DFT results

gaseous InCl2(SMe), name: dichloro(methanethiolato)indium; CCSD(T)//ωB97X-D3(BJ) (remark: not checked against measurements); vertical ionization potential 9.76 eV; adiabatic IP 9.27 eV; EA_vert 0.70 eV; adiabatic electron affinity (AEA) 1.97 eV; anion vertical detachment energy 3.16 eV
gaseous SnMe3(OAc), name: (acetato)trimethyltin; r2SCAN-D4//ωB97X-D3(BJ) (remark: not checked against measurements); vertical ionization potential 8.96 eV; adiabatic IP 8.06 eV
gaseous PFCl, name: chlorofluorophosphorus; ωB97M-V//ωB97X-D3(BJ) (remark: not checked against measurements); vertical ionization potential 8.80 eV; adiabatic IP 8.58 eV; EA_vert 0.95 eV; adiabatic electron affinity (AEA) 1.22 eV; anion vertical detachment energy 1.44 eV
gaseous AlH(AsH3), name: (arsine)hydridoaluminium; CCSD(T)//ωB97X-D3(BJ) (remark: not checked against measurements; the neutral has a lower form); vertical ionization potential 7.48 eV; adiabatic IP 7.06 eV; EA_vert 0.24 eV; adiabatic electron affinity (rearranged anion) 2.20 eV
gaseous CBr, name: bromomethylidyne radical; r2SCAN-D4//ωB97X-D3(BJ) (remark: not checked against measurements); vertical ionization potential 9.09 eV; EA_vert 1.30 eV; adiabatic electron affinity (AEA) 1.62 eV; anion vertical detachment energy 1.94 eV
gaseous Rh(Me-amd)2, name: bis(N,N'-dimethylacetamidinato)rhodium; ωB97M-V//ωB97X-D3(BJ) (remark: not checked against measurements); vertical ionization potential 6.56 eV; EA_vert 0.29 eV; adiabatic electron affinity (AEA) 0.58 eV; anion vertical detachment energy 0.72 eV
gaseous CFCl2I, name: dichlorofluoroiodomethane; ωB97M-V//ωB97X-D3(BJ); vertical ionization potential 9.97 eV; adiabatic IP 9.88 eV
gaseous Ti(OH)3, name: trihydroxotitanium; PBE0-D3(BJ)//ωB97X-D3(BJ) (remark: not checked against measurements); vertical ionization potential 7.67 eV; adiabatic IP 7.34 eV; adiabatic electron affinity (AEA) 0.06 eV; anion vertical detachment energy 0.79 eV